Computed values

* FeCuC in C2/m, no. 12: r²SCAN calculated band gap 0.00 eV
* Cu3NiO5 in P-1, no. 2: r2SCAN+U density ρ 5.70 g/cm^3
* AgGaSn7 in P-43m, no. 215: r2SCAN+rVV10 shear modulus μ 19 GPa, modulus of elasticity 51 GPa
* Fr2NaInCl6 in Fm-3m, no. 225: HSEsol calculated band gap 4.54 eV
* MnAlSi in Fdd2: r²SCAN bulk modulus B 119 GPa
* barium trimolybdate (BaMo3O10) in P2_1/c, no. 14: G₀W₀@r2SCAN, before the exciton calculated G0W0 band gap without excitonic effects 4.39 eV
* Cu2Mg3O5 in C2/m: r2SCAN+U bulk modulus B 156 GPa
* CuMgO2 in I4_1/amd, no. 141: r²SCAN shear modulus μ 88 GPa, modulus of elasticity 221 GPa
* ReP in P-6m2: r2SCAN+rVV10 volume 14.1 Å3/atom
* CrHfN in P4/nmm, no. 129: r²SCAN total magnetic moment per atom 0.00 Bohr magnetons per atom
* V3W5Cu2 in P4mm, no. 99: r²SCAN density ρ 14.06 g/cm^3, cohesive energy 6.08 eV per atom, electronic density of states at the Fermi level N(EF) 0.637 per eV per atom
* CrTeI in Pmmn, no. 59: r2SCAN+rVV10 fit to orders, Monte Carlo magnetic ordering temperature T_ord (total-energy mapping method) 254 K
* La4Y2O9 in C2/m, no. 12: derived from the RPA on formation and cohesion (on r2SCAN's orbitals) E_form(RPA) normalised by the number of O atoms -6.15 eV
* Fe2NbN2 in P-3, no. 147, double counting: fixed, bands: r2scan, kelvin: 600: r2SCAN+DMFT at 600 K with a fixed double counting relative DMFT spectral weight of the magnetic ions at the poorer gap edge (taken as 0 for no gap or a gap set by a wide band) 0.00 %
* Ca2MnNbO6 in P1, no. 1: HSE06 calculated lowest direct bandgap 0.63 eV
* In2HfGeTe6 in P-3, no. 147: r2SCAN+rVV10 total magnetic moment per atom 0.00 Bohr magnetons per atom